[PBEsol ΔSCF on r²SCAN geometries] corundum (alumina), H at an interstitial site neighboring an O vacancy, charge -1, atom: Al with 1 H at 1.78 Å and 4 O at 1.92 to 2.14 Å, 1.4 Å from the defect (remark: such values missed their lab check, which had only other elements): Al 2p core-level binding energy shift from the defect-free crystal = -1.11 eV
[HSE06 ΔSCF on r²SCAN geometries] wurtzite aluminum nitride, N vacancy neighboring a S substitutional on N, charge 0, atom: Al with 2 N at 1.89 to 1.90 Å, 1 S at 2.31 Å and 1 Al at 2.54 Å, 1.7 Å from the defect (remark: such values missed their lab check, which had only other elements): Al 2p core-level binding energy shift from the defect-free crystal = -0.80 eV
[PBEsol ΔSCF on HSE06 geometries] (0001) Al₀.₂₅Ga₀.₇₅N capped with Al₂O₃, mean line of the regular Al atoms inside the amorphous Al2O3 in a stack (remark: one small model of the interface; the glass has partly ordered; the frozen core made Al's shifts 12% off in test molecules; includes this model's interface dipole): Al 2p binding energy shift relative to the average inside the Al₀.₂₅Ga₀.₇₅N layer = 1.19 eV